Computed values

## MgO (Fm-3m, no. 225), Mg vacancy complexed with F incorporated on the O sublattice, charge +1, spin 1, about Cs symmetry, nucleus: O with 6 Mg at 2.08 to 2.14 Å, 5.11 Å from the atom with the most spin, mean of 2 alike
r2SCAN on HSE06 geometries results
remark: HSE06, which gave the structure, may spread the hole too far
¹⁷O nuclear quadrupole coupling e²Qq/h: -0.64 MHz
net spin within the atom's Voronoi cell: 0.034 electrons

## zircon-type HfSiO4, H interstitial defect complexed with F incorporated on the O sublattice, charge -1, spin 1/2, about C1 symmetry, nucleus: O with 1 Si at 1.65 Å and 2 Hf at 2.16 to 2.22 Å, 4.43 Å from the atom with the most spin
DD-PBE0 on HSE06 geometries results
remark: this charge is never the stable one; the sign means little, as η is near 1
¹⁷O nuclear quadrupole coupling e²Qq/h: 3.34 MHz

## monoclinic HfO2, N interstitial defect complexed with Nb incorporated on the Hf sublattice, charge -1, spin 1/2, about C1 symmetry, nucleus: O with 1 N at 1.43 Å, 1 Nb at 2.00 Å and 3 Hf at 2.44 to 2.86 Å, part of the defect, 2.0 Å from the atom with the most spin
r2SCAN on HSE06 geometries results
remark: this charge is never the stable one
¹⁷O nuclear quadrupole coupling e²Qq/h: -11.6 MHz
net spin within the atom's Voronoi cell: -0.007 electrons

## rutile (TiO2), Re incorporated on the Ti sublattice, charge 0, spin 3/2, about D2h symmetry, nucleus: O with 2 Ti at 1.95 Å and 1 Re at 2.00 Å, 2.0 Å from the atom with the most spin, mean of 4 alike
r2SCAN on HSE06 geometries results
remark: the sign means little, as η is near 1
¹⁷O nuclear quadrupole coupling e²Qq/h: 2.37 MHz

## alpha-quartz SiO2 (P3221, no. 154), Sn incorporated on the Si sublattice complexed with Ge incorporated on the Si sublattice, charge -1, spin 1/2, about C1 symmetry, nucleus: O with 1 Si at 1.59 Å and 1 Sn at 1.97 Å, 1.97 Å from the atom with the most spin
r2SCAN on HSE06 geometries results
remark: a lower, rearranged state exists
¹⁷O nuclear quadrupole coupling e²Qq/h: -4.37 MHz
net spin within the atom's Voronoi cell: 0.035 electrons

## bixbyite In2O3, Ga incorporated on the In sublattice complexed with Al incorporated on the In sublattice, charge +1, spin 1/2, on the In site with 6 O at a mean 2.18 Å and the In site with 6 O at a mean 2.19 Å, about C1 symmetry, nucleus: O with 4 In at 2.12 to 2.27 Å, 2.71 Å from the atom with the most spin
r2SCAN on HSE06 geometries results
¹⁷O nuclear quadrupole coupling e²Qq/h: -1.32 MHz
net spin within the atom's Voronoi cell: 0.080 electrons

## HfZrO4 (Pc, no. 7), Cr incorporated on the Hf sublattice, polar orthorhombic phase, Hf and Zr in alternate (001) planes, charge +1, spin 1/2, about C1 symmetry, nucleus: O with 1 Cr at 1.83 Å, 1 Hf at 2.09 Å and 1 Zr at 2.24 Å, 1.83 Å from the atom with the most spin
r2SCAN on HSE06 geometries results
remark: may be spin-contaminated
¹⁷O nuclear quadrupole coupling e²Qq/h: -3.60 MHz
net spin within the atom's Voronoi cell: 0.003 electrons

## wurtzite AlN (P63mc, no. 186), O incorporated on the N sublattice complexed with O incorporated on the N sublattice, charge -1, spin 1/2, about C1 symmetry, nucleus: O with 3 Al at 1.79 to 1.85 Å, part of the defect, 3.8 Å from the atom with the most spin
DD-PBE0 on HSE06 geometries results
remark: this charge is never the stable one
¹⁷O nuclear quadrupole coupling e²Qq/h: 3.01 MHz
net spin within the atom's Voronoi cell: 0.002 electrons

## corundum (Al2O3), O vacancy complexed with Hf incorporated on the Al sublattice, charge -2, spin 1/2, about C1 symmetry, nucleus: O with 4 Al at 1.88 to 1.93 Å, 3.38 Å from the atom with the most spin
PBEsol on HSE06 geometries results
remark: the sign means little, as η is near 1
¹⁷O nuclear quadrupole coupling e²Qq/h: 1.97 MHz

## A-type La2O3, N incorporated on the O sublattice complexed with N incorporated on the O sublattice, charge +2, spin 1, on the O site with 6 La at a mean 2.73 Å and the O site with 4 La at a mean 2.39 Å, about Cs symmetry, nucleus: O with 4 La at 2.36 to 2.42 Å, 3.15 Å from the atom with the most spin, mean of 2 alike
PBEsol on HSE06 geometries results
remark: the sign means little, as η is near 1
¹⁷O nuclear quadrupole coupling e²Qq/h: 0.47 MHz

## wurtzite ZnO (P63mc, no. 186), Re incorporated on the Zn sublattice, charge +2, spin 3/2, about Cs symmetry, nucleus: O with 3 Zn at 2.03 to 2.07 Å and 1 Re at 2.04 Å, 2.04 Å from the atom with the most spin
r2SCAN on HSE06 geometries results
¹⁷O nuclear quadrupole coupling e²Qq/h: -2.11 MHz
net spin within the atom's Voronoi cell: 0.131 electrons

## BN (F-43m, no. 216), B vacancy complexed with O incorporated on the N sublattice, charge +1, spin 3/2, about C3v symmetry, nucleus: O with 3 B at 1.55 Å, part of the defect, 2.81 Å from the atom with the most spin
r2SCAN on HSE06 geometries results
remark: a state with opposed spins is lower; not HSE06's ground state
¹⁷O nuclear quadrupole coupling e²Qq/h: 6.08 MHz
net spin within the atom's Voronoi cell: 0.064 electrons

## cubic Y2O3, H interstitial defect complexed with a H interstitial defect, charge -1, spin 1/2, about C3 symmetry, nucleus: O with 4 Y at 2.26 to 2.35 Å and 1 H at 2.40 Å, 2.4 Å from the atom with the most spin, mean of 3 alike
r2SCAN on HSE06 geometries results
remark: this charge is never the stable one
¹⁷O nuclear quadrupole coupling e²Qq/h: -1.22 MHz
net spin within the atom's Voronoi cell: 0.082 electrons

## α-quartz GeO2 (P3121, no. 152), F incorporated on the O sublattice complexed with Al incorporated on the Ge sublattice, charge -1, spin 1/2, about C1 symmetry, nucleus: O with 2 Ge at 1.73 to 1.79 Å, 1.79 Å from the atom with the most spin, the higher in isotropic coupling's size of 2 such
r2SCAN on HSE06 geometries results
remark: this charge is never the stable one
¹⁷O nuclear quadrupole coupling e²Qq/h: -6.38 MHz
net spin within the atom's Voronoi cell: 0.137 electrons

## m-ZrO2, Rh incorporated on the Zr sublattice, charge -2, spin 1/2, about C1 symmetry, nucleus: O with 3 Zr at 2.04 to 2.20 Å, 4.63 Å from the atom with the most spin
hybrid DFT (HSE06) results
remark: this charge is never the stable one; the sign means little, as η is near 1
¹⁷O nuclear quadrupole coupling e²Qq/h: -0.92 MHz
nuclear quadrupole coupling asymmetry η: 0.94

## ZrSiO4 (I41/amd), F on O's site next to a vacancy of O, charge -2, spin 1/2, about Cs symmetry, nucleus: O with 1 Si at 1.62 Å and 2 Zr at 2.13 to 2.26 Å, 3.88 Å from the atom with the most spin, mean of 2 alike
r2SCAN on HSE06 geometries results
remark: the sign means little, as η is near 1
¹⁷O nuclear quadrupole coupling e²Qq/h: -2.37 MHz